Computed values

| compound | space group | method | remark | ΔE_mix vs. I4/mmm K3H2F and I4/mmm Na3H2F [meV per atom] |
|---|---|---|---|---|
| KNa5H4F2 | Cmmm | AM05 | doubtful: it includes the strain energy of another functional's geometry | 23.13 |